Formula, Space group, Case, Method, Result
Ti₂InSi, P4/mmm, on the lattice of Ti2InGa, HSE12s, "near-Fermi-level density of states (DOS, window half-width ≈ 0.2 eV) 0.301 states/eV per atom; average band velocity magnitude at E_F 5.557 10⁵ m/s"
RuCoNi₂Al₆, P3m1, -, r²SCAN, ρ 5.219 g/cc; average nearest-neighbor distance 2.425 Å; unit-cell parameter a 4.034 Å; unit-cell parameter c 9.917 Å; average nearest-neighbor distance at the 11-coordinate Ni site 2.560 Å
FePt₅, C2/m, -2% biaxial strain in the (100) plane, PBEsol, "near-Fermi-level density of states (DOS, window half-width ≈ 0.2 eV) 0.991 states/eV per atom; spin polarisation of the electronic states near the Fermi level -10.61 %; maximum local spin moment 3.102 μ_B; E_strained − E_unstrained 12.73 meV atom⁻¹; average in-plane normal stress (+ tensile, − compressive) -7.487 GPa"
SrCaO₂, P3̄m1, P-3m1 order with 38% unlike pairs, HSE06, energy measured from that of the P3̄m1 ordering with an unlike-pair fraction of 25% -0.445 meV atom⁻¹